Computed values

PBEsol predicts that IrRh2Te3S6 (C2/m) (remark: doubtful: the cell and its end members may not have kept one structure) has an energy relative to the composition-weighted average of RhTeS2 and IrTeS2 in their R-3m forms of -0.204 meV atom⁻¹.